First-principles data

Mo interstitial in a-CaMgSi2O6, charge state 0, ground-state site in each structural model, averaged over models
functional: r²SCAN
remark: not checked against measurements; a learned potential made the glass
solution energy (against bulk Mo): 3.53 eV
solution energy (against a free Mo atom): -2.08 eV